Calculated properties

Task: estimate the r2SCAN+U result for chromium(III) vanadate (CrVO₄) (No. 35).
Answer: net magnetic moment 0.00 μB/atom

Task: estimate the r2SCAN+U result for Fe-I boracite (Fe₃B₇O₁₃I) (No. 161).
Answer: computed band gap 3.42 eV

Q: What does DFT-r2SCAN give for TlAgCuF5 (C2/c)?
A: The volume is 15.5 Å³/atom.

Task: estimate the r2SCAN linear response result for Cs₂TcI₅ (cesium technetium iodide) (No. 123) (transition: Néel).
Answer: mean-field Néel temperature by linear response 365 K, Curie-Weiss temperature by linear response -332 K, magnon bandwidth by linear response 54 meV and magnon speed by linear response 46.5 km/s

Task: estimate the r2SCAN disordered spins, mean field result for Cl5 Fe4 H3 O3 (No. 1) (transition: Néel).
Answer: mean-field Néel temperature from disordered spins 54 K

Task: estimate the DFT-r2SCAN result for Sr₂AuTaO₆ (strontium gold tantalum oxide) (No. 87).
Answer: formation energy -2.46 eV/atom

Task: estimate the PBE, from the elastic constants result for O1 Sb2 Sc4 (No. 139).
Answer: longitudinal sound speed of a polycrystal 5.11 km/s, shear sound speed of a polycrystal 2.68 km/s and Debye temperature from the elastic constants 319 K

Q: What does r2SCAN+rVV10 give for As1 Si1 Ta1 (No. 129)?
A: The shear modulus is 112 GPa and the Young's modulus is 276 GPa.